DFT results

Q: What does r2SCAN molecular dynamics give for the recoil ejection of SiH2F from the surface of hydrogen-terminated silicon (110) surface (one H per topmost atom) after uptake of 3.2 HF per square nanometer (single 5.3 eV recoil event, entire SiH₂F fragment knocked perpendicularly away from the surface, initially held by 1 Si–Si bond with its Si atom 0.95 Å lower than the highest atom, lateral cell area 1.25 nm², 0 K)?
A: The peak restoring force on the SiH₂F group is 2.11 eV/Å, the upward displacement of the SiH₂F at maximum restoring force is 0.950 angstrom, the angle between the SiH₂F velocity and the surface normal at the moment of escape is 41 °, the tangential translational energy of the SiH₂F fragment as it breaks free of the surface is 0.30 eV, the rovibrational kinetic energy of SiH₂F as it clears the surface is 0.20 eV and the kinetic energy E_k of the slab as the SiH₂F comes free of the surface is 0.76 eV.